DFT results

A neutral Cl vacancy in Cs2LiTlCl6 [Fm-3m] (30-atom cell) was studied in HSE06 hybrid DFT, where its theoretical largest energy gap near the Fermi level equals 2.028 eV, its theoretical ε(lowest unoccupied) − ε(highest occupied) equals 0.753 eV and its largest on-site spin moment equals 0.335 Bohr magnetons.
Ir substituting for Mg in MgO2 [Pa-3] (1 in 8) was studied in r2SCAN meta-GGA, where its total magnetization of the cell equals 1 Bohr magnetons and its largest on-site spin moment equals 0.086 Bohr magnetons.
A neutral missing H atom (site 4 of 4) in ZnN2H4Te [P21] (periodic cell with 32 atoms) was studied in DFT-LDA, where its total magnetization of the cell equals 1 Bohr magnetons.
Within GGA-PBEsol, a neutral missing C atom in Hf3SiC [Cmcm] (periodic cell with 30 atoms) is found to have a density of states N(E) averaged over approximately EF ± 0.4 eV of 0.563 states/eV per atom.
A Ga substitutional on Sn in orthorhombic perovskite CdSnO3 (1-in-8 replacement) was studied in GGA-PBEsol, where its substitution energy E_sub equals 1.68 eV.
Within HSE06 hybrid DFT, ordered Ta0.5Nb2.5GaN [Amm2] is found to have a density of states N(E) averaged over approximately EF ± 0.4 eV of 0.361 states/eV per atom and a ΔH_mix relative to Ta3GaN (Cmcm) and Nb3GaN (Cmcm) of -2.915 meV/atom.
Sn substituting for Sb in Sr2CdAsSb [Cmc21] (1 in 6) was studied in r2SCAN meta-GGA, where its a equals 4.532 Å, its unit cell dimension b equals 17.24 Å, its lattice parameter c equals 8.107 Å, its average distance from the impurity site to the 8 nearest atoms equals 3.294 Å and its change in average atomic volume equals 0.366 %.
Within GGA-PBEsol, Ni6Ge2Si [P-62m] is found to have an a of 6.395 Å, a lattice parameter c of 2.870 Å, a D_calc of 8.584 g cm⁻³, a mean nearest-neighbour (NN) spacing of 2.327 Å and a minimum interatomic distance of 2.277 Å.
A Sb substitutional on Se (site 2 of 4) in 6R-TaSe2 (1-in-16 replacement) was studied in PET-OMat-S (machine-learned potential) (remark: doubtful: it includes the strain energy of another functional's geometry), where its substitution energy E_sub equals 2.08 eV.
A neutral missing Se atom (site 1 of 4) in TaW2MoSe8 [P-6m2] (36-atom supercell, referenced to the pure elements) was studied in r2SCAN-L (remark: doubtful: it includes the strain energy of another functional's geometry), where its formation energy equals 2.95 eV.
The (010) face of Co6Ga5Al [Cmmm] (d_slab = 18.1 Å) was studied in GGA-PBEsol, where its density of states N(E) averaged over approximately EF ± 0.2 eV equals 0.553 states/eV per atom.
Within GGA-PBEsol, the (101) surface of VCo4Al5 [P4/mmm] (11.0 Å film) is found to have an E_vac − EF of 4.21 eV.
LaAu7Zn5 [C2] was studied in r2SCAN meta-GGA, where its density of states N(E) averaged over approximately EF ± 0.4 eV equals 0.347 states/eV per atom.
Within HSE06 hybrid DFT, a neutral missing Mo atom (site 1 of 2) in BaMoO3 [R-3m] (periodic cell with 30 atoms) (remark: doubtful) is found to have a total magnetization of the cell of 4 Bohr magnetons.
The (101) face of V3W2Al [P4/mmm] (d_slab = 11.7 Å) was studied in r2SCAN meta-GGA, where its surface energy per unit area equals 3.17 J/m2.
ordered YAuSi0.25Ge0.75 [Cm] was studied in r2SCAN meta-GGA, where its theoretical bandgap equals 0.00 eV.